{"compound": "F at the (10-12)[1-210] symmetric tilt grain boundary of hcp Ru", "system": "Γ = 1/0.69 atoms/nm²", "method": "PBEsol", "remark": "the same calculation in r2SCAN missed its lab check", "E_seg,min (from a bulk Ru substitutional site, negative if bound) [eV]": -1.17}